WO3 with an amorphous structure, reaction W-O + H2S → W-SH + H-O of one molecule with one W-O bond, single representative site in the absence of the molecule, bond length 2.02 Å, bond angle 170° at O, nearest neighbors 5 O for the attacked W and 2 W for the leaving O; r²SCAN+rVV10 (remark: a learned potential made the glass; its cells are open ones, with large voids); atoms-in-molecules (AIM) charge on the W undergoing attack: 2.90 e; Bader charge on the leaving O atom: -1.07 e